First-principles data

InP [F-43m, cubic], [11-2] shear on (111) at fixed hydrostatic p = 8 GPa, other σij relaxed, σ and ε taken with respect to the unsheared state at p by r2SCAN (remark: on a k-mesh that may miss the band edges) => calculated band gap at 0% shear strain 1.57 eV, calculated band gap at 1.4% shear strain 1.52 eV, calculated band gap at 3.5% shear strain 1.46 eV, calculated band gap at 7% shear strain 1.36 eV, calculated band gap at 10.5% shear strain 1.16 eV, calculated band gap at 14% shear strain 0.91 eV
Ga2O3 [C2/m, monoclinic], β-gallia structure, lattice parameters b < c < a, monoclinic angle 104°, compressed in the [100] direction with transverse and shear stresses relaxed by HSE06 on r²SCAN geometries (remark: on a coarse k-mesh that may miss the band edges) => band gap at the r2SCAN maximum stress 4.29 eV
GaN [P63mc, hexagonal], hexagonal wurtzite, shear plane (11-22), shear direction [-1-123], cell otherwise free to deform by r2SCAN (remark: on a k-mesh that may miss the band edges) => calculated band gap at 0% shear strain 2.31 eV, calculated band gap at 1.4% shear strain 2.25 eV, calculated band gap at 3.5% shear strain 2.16 eV, calculated band gap at 7% shear strain 1.98 eV, calculated band gap at 10.5% shear strain 1.81 eV, calculated band gap at 14% shear strain 1.64 eV
Si [Fd-3m, cubic], [111] tensile test under a steady hydrostatic tensile preload of 2 GPa, otherwise free to deform, stress and strain zeroed after preloading by HSE06 on r²SCAN geometries (remark: on a coarse k-mesh that may miss the band edges) => band gap at the r2SCAN maximum stress 0.00 eV
AsGa [F-43m, cubic], sheared along [1-10] on (110), cell otherwise free to relax by HSE06 on r²SCAN geometries (remark: on a coarse k-mesh that may miss the band edges) => band gap at the r2SCAN maximum stress 0.00 eV
AlN [P63mc, hexagonal], ordered alloy with Ga substituting for 1 of 4 Al atoms, wurtzite-type, uncharged Al3GaN4 cell in space group P3m1 with full (0001) monolayers of Ga, [0001] tensile loading with all other stresses relaxed to zero by HSE06 on r²SCAN geometries (remark: on a coarse k-mesh that may miss the band edges) => HOMO–LUMO gap at the maximum r2SCAN stress (zero if the dopant introduces carriers) 2.76 eV
Σ67 (337)[1-10] symmetric tilt grain boundary in diamond-cubic Ge by HSE06 (remark: from thin grains and few k-points, so it can be tenths of an eV off; a lower structure may exist; may depend on the cell's size) => calculated band gap 0.84 eV, EHO − E_VBM(bulk) -0.30 eV, lowest unoccupied level relative to the bulk CBM -0.17 eV